Simulation summary

Crystal, Space group, Case, Method, Atomic volume [Å3/atom]
ordered Ge₀.₅Si₀.₅C, P4̄m2, uniaxially strained by +0.5% along [001], vdW-DF-cx, 11.4